First-principles data

Task: estimate the r²SCAN + transition-state theory with a kT/h prefactor result for a Si•(O₂Si) dangling bond near the Si(111)/SiO2 boundary (1.4 Å into the amorphous SiO2 from interface 1, total charge 0, reaction: Si• + H2 → Si-H + H) (remark: one path at one site in one model; the released atom ends up bonded, not free; an end point may not be fully relaxed; more than one step, with one saddle converged; the same calculation in HSE06 missed its lab check).
Answer: log10 of the zero-point-corrected forward rate per second (at 125 °C) 7.4 and log10 of the zero-point-corrected forward rate per second (at 400 °C) 9.9

Task: estimate the transition-state theory on r²SCAN+rVV10 result for tetrakis(tert-butoxo)hafnium adsorbed on hydroxylated m-ZrO2(-111), bridging OH coverage 4.5 nm⁻² (1.33 nm² surface unit cell) (remark: not checked against measurements; includes a rearrangement of the surface).
Answer: Arrhenius activation energy of molecular desorption (250 °C) 2.54 eV, log10 of the prefactor of molecular desorption in s⁻¹ (250 °C) 24.6, log10 of the rate constant of molecular desorption in s⁻¹ (150 °C) -5.6, log10 of the rate constant of molecular desorption in s⁻¹ (250 °C) 0.2, log10 of the rate constant of molecular desorption in s⁻¹ (350 °C) 4.1 and log10 of the rate constant of molecular desorption in s⁻¹ (450 °C) 6.9

Q: What does LAK on r²SCAN geometries give for an O atom (bonded to 1 In, 1 Ga and 1 Zn; to 1 In, 1 Ga and 2 Zn without the defect; 1.70 Å from the defect) at interstitial H (charge +1; as a hydroxyl; nearest metals Zn at 2.3 Å, In at 2.6 Å, Ga at 2.6 Å, Zn at 2.7 Å and In at 3.0 Å) in amorphous InGaZnO4 (cooled at 270 K/ps) (remark: such values missed their lab check; a learned potential made the glass)?
A: The quadrupole coupling C_Q of ¹⁷O is 3.72 MHz.

Q: What does r²SCAN+rVV10 on rescaled r²SCAN geometries give for F trapped at a vacancy of Al in NiAl in Pm-3m (F next to 2 Al, one Ni atom moved from its own site to a site of Al, including the vacancy's formation, F taken from HF with release of H2, removed Al referred to the pure element) (remark: not checked against measurements)?
A: The solution energy (without zero-point energy) is 3.22 eV and the solution energy (with zero-point energy from r2SCAN) is 3.15 eV.

Task: estimate the HSE06 (partly with r²SCAN force constants) + T-matrix and Boltzmann transport result for a Sr_Si center in 3C-silicon carbide (1 × 10^20 defects per cm^3, each with charge +2 and 2 unpaired electrons, no phonon scattering by free carriers) (remark: the same calculation in r2SCAN missed its lab check on dopants that give free carriers; the defect's scattering is probably a little low; leaves out scattering by the defect's spin or reorientation; may not be converged in the phonon mesh; from a small supercell, whose images affect the defect strongly).
Answer: lattice thermal conductivity at 300 K (with only the defect's force-constant change) 197 W/(m K)

Task: estimate the r²SCAN+SOC result for Lu3NiGa5 in P-62m (geometry optimized at the r²SCAN level).
Answer: product ρλ of resistivity and mean free path (constant mean free path, along a) 30.0 ×10⁻¹⁶ Ω m², product ρλ of resistivity and mean free path (constant mean free path, along c) 26.0 ×10⁻¹⁶ Ω m² and product ρλ of resistivity and mean free path (constant mean free path, from the conductivity's mean over directions) 28.5 ×10⁻¹⁶ Ω m²

Q: What does HSE06 on r²SCAN geometries give for an O atom (bonded to 2 In and 1 Ga; 3.83 Å from the defect) at an O vacancy holding one H (charge +1; as H on metal; the missing O was bonded to 3 In and 1 Ga; nearest metals Ga at 1.8 Å, In at 2.3 Å, In at 2.4 Å, In at 2.8 Å and In at 3.7 Å) in amorphous In-Ga-O with In:Ga = 3:1 (remark: such values missed their lab check; a learned potential made the glass)?
A: The quadrupole coupling C_Q of ¹⁷O is 5.52 MHz.

Q: What does r²SCAN+rVV10 give for the reaction HBr(g) → Br(surface) + 1/2 H2(g) on Br-adsorbed Au(100) (θ = 8.9 Br/nm², initially adsorbate-free surface) (surface unit cell of 1.34 nm²) (remark: this method missed its lab check; a rebuilt layer, which a real surface needn't reach)?
A: The mean reaction energy (from zero up to this coverage) is -0.59 eV.

Task: estimate the r²SCAN+rVV10 result for a 2-atom W cluster on α-cristobalite SiO2(101) with 4.9 F per nm² (unreacted with the surface) (remark: this method missed its lab check; rests on an intact structure that is metastable against reacting with the surface; the flat form isn't level).
Answer: energy of the heaped or upright form less the flat-lying form 0.75 eV

Q: What does harmonic transition-state theory on optB88-vdW//rev-vdW-DF2 give for the reaction Zn(C2H5)Cl* → Zn(C2H5)* + Cl* on Ir(111) (remark: the same calculation in rev-vdW-DF2 missed its lab check on barriers; a bond is so stretched that an adsorbate may be little more than its pieces)?
A: The log10 of the forward rate constant in s⁻¹ (200 °C) is 11.8, the log10 of the forward rate constant in s⁻¹ (300 °C) is 11.9 and the log10 of the forward rate constant in s⁻¹ (400 °C) is 12.0.

Task: estimate the HSE06 (partly with r²SCAN force constants) + T-matrix and Boltzmann transport result for an Ir_Ga center in GaN (gallium nitride) (charge state +2, free-carrier scattering neglected, defect concentration 1 × 10²⁰ cm⁻³) (remark: the same calculation in r2SCAN missed its lab check on dopants that give free carriers; the defect's scattering is probably a little low; from a small supercell, whose images affect the defect strongly).
Answer: lattice thermal conductivity at 300 K (perpendicular to c) 89.5 W/(m K) and lattice thermal conductivity at 300 K (along c) 82.4 W/(m K)

Q: What does r²SCAN + Boltzmann transport with a constant mean free path give for NaPd3O4 in Pm-3n (r2SCAN structure) (remark: this method missed its lab check; the bands' parts of the mean Hall coefficient nearly cancel, so unequal scattering could change even its sign)?
A: The ordinary weak-field Hall coefficient at 295 K (negative if electron-like) is 0.722 ×10⁻¹⁰ m³/C.

Task: estimate the rev-vdW-DF2 result for the step in which adsorbed TiI4 and adsorbed AlH2 react to give adsorbed AlH2I and adsorbed TiI3 on Al-terminated Al3Ti(110) (remark: this method missed its lab check).
Answer: activation barrier from the separately adsorbed reactants 0.24 eV

Q: What does ωB97M-V//ωB97X-D3(BJ) give for the gas-phase reaction Pt(CO)2(NH3)⁻ (weakly bound complex) → Pt(CO)2⁻ + NH3 (remark: not checked against measurements)?
A: The dissociation energy at 0 K is 0.23 eV.

Q: What does binary-encounter-Bethe (BEB) theory on Hartree-Fock orbitals with an ωB97M-V threshold give for gaseous SnF2 (name: tin difluoride) (remark: not checked against measurements)?
A: The electron-impact ionization rate coefficient (Maxwellian electrons, kT = 2 eV) is 6.1e-17 m³/s, the electron-impact ionization rate coefficient (Maxwellian electrons, kT = 3 eV) is 6e-16 m³/s, the electron-impact ionization rate coefficient (Maxwellian electrons, kT = 5 eV) is 4.7e-15 m³/s and the electron-impact ionization rate coefficient (Maxwellian electrons, kT = 10 eV) is 2.9e-14 m³/s.

Task: estimate the r²SCAN+rVV10 result for the reaction Ti(NMe2)4 → Ti(NMe2)3* + NMe2* (dissociative adsorption) on bare Ru(0001) (1.01 nm² cell).
Answer: Bader charge of the reacting Ru atom at the transition state -0.09 e, Bader charge of the reacting Ti atom at the transition state 1.85 e and Bader charge of the reacting N atom at the transition state -1.12 e

Q: What does HSE06-D3(BJ)//r²SCAN+rVV10 give for the reaction Al(acac)2* + F* + Sn(acac)2(g) → Al(acac)3* + SnF(acac)(g) at the added Al atom (originally bonded to 5 F) on α-AlF3(01-12) with an added AlF3 monomer (surface unit cell of 1.92 nm²) (remark: not checked against measurements; a state may be metastable; crowded by its periodic images)?
A: The reaction energy of the ligand's uptake is -0.27 eV.

Q: What does scalar-relativistic r²SCAN give for a single gas-phase pair of neutral Mo and Ir atoms (lowest state found, repulsive part of V(R), classical collision of moving Ir with stationary Mo, lab-frame projectile energy) (remark: not checked against measurements)?
A: The nuclear stopping cross section (at 300 eV) is 643 eV Å², the nuclear stopping cross section (at 901 eV) is 1320 eV Å², the nuclear stopping cross section (at 3003 eV) is 2630 eV Å² and the nuclear stopping cross section (at 9010 eV) is 4430 eV Å².

Q: What does rev-vdW-DF2 on r²SCAN+rVV10 geometries give for one Ar atom in amorphous Si2N2O (at one cell's bottleneck, in a ring of 5 Si, 4 N and 1 O atoms, centred 2.05 Å from the nearest atom of the undisturbed glass, closest contact Ar to Si 2.43 Å) (remark: not checked against measurements; a learned potential made the glass)?
A: The barrier to permeation (highest point of the easiest path through the glass, relative to the free gas) is 4.67 eV and the barrier to diffusion (highest point of the easiest path through the glass, relative to the lowest site) is 4.06 eV.

Task: estimate the HSE06 on r²SCAN geometries result for a Zn atom (bonded to 3 O and 1 H; to 4 O without the defect; 1.69 Å from the defect) at an O vacancy holding one H (charge -1; as H on metal; the missing O was bonded to 1 In, 1 Ga and 2 Zn; nearest metals Zn at 1.9 Å, Zn at 1.9 Å, In at 2.5 Å, Ga at 2.9 Å and In at 3.4 Å) in amorphous In-Ga-Zn oxide (In:Ga:Zn = 1:1:2) (remark: such values missed their lab check; a learned potential made the glass; it may ionize in a larger cell; metals trap two of the electrons, and in HSE06 such forms are almost never as stable as charge +1; includes a lasting rearrangement of the glass).
Answer: quadrupole coupling C_Q of ⁶⁷Zn -13.6 MHz

Q: What does LAK on r²SCAN geometries give for a Ga atom (bonded to 4 O; 3.96 Å from the defect) at an O vacancy (charge +2; the missing O was bonded to 2 In, 1 Ga and 1 Zn; nearest metals Ga at 2.1 Å, In at 2.4 Å, In at 2.5 Å, Zn at 2.7 Å and In at 3.0 Å) in amorphous In-Ga-Zn oxide (In:Ga:Zn = 4:2:3) (remark: such values missed their lab check; a learned potential made the glass)?
A: The quadrupole coupling C_Q of ⁷¹Ga is 15.5 MHz.

Q: What does DD-PBE0 on HSE06 geometries give for a Fe_i center in zinc-blende SiGe in F-43m (an ordered alloy, charge +1, spin 3/2, about C3v symmetry, nucleus: Si with 4 Ge at 2.40 Å, 4.65 Å from the atom with the most spin, mean of 3 alike) (remark: the isotropic part lacks core polarization)?
A: The isotropic ²⁹Si hyperfine coupling a is -3.38 MHz and the axial ²⁹Si hyperfine coupling b (A∥ = a + 2b) is -0.46 MHz.

Q: What does r²SCAN give for a Cu_i center in monoclinic hafnium oxide (total magnetic moment 1 μB for q = 0 and 0 μB for q = -1) (remark: one charge is never the lowest (negative U); such energies were too low in their lab check)?
A: The vertical photoionization energy (electron release from charge -1) is 1.65 eV.

Task: estimate the a collision-limit estimate on ωB97M(2)//PBE0-D3(BJ) result for the gas-phase reaction ZnMe(iPr) → ZnMe + iPr (remark: not checked against measurements).
Answer: log10 of an upper bound on the high-pressure rate constant in s⁻¹ (200 °C) -11.0, log10 of an upper bound on the high-pressure rate constant in s⁻¹ (300 °C) -5.8 and log10 of an upper bound on the high-pressure rate constant in s⁻¹ (400 °C) -2.2